Si-terminated bare CoSi2(111) surface (outermost trilayer Si-Co-Si), I atom (bonded to Ti, and to Si of the surface) of intact adsorbed TiI4, adsorbate coverage of 0.91 per nm² by r2SCAN+rVV10 (remark: partly dissociated, with a bond stretched by over 18%; at best metastable, as a reacted form is lower) => iodine–titanium bond length 2.70 angstrom, length of the I-Si bond to the substrate 2.83 angstrom, height h above the top non-H atom of the adsorbate-free slab 2.8 angstrom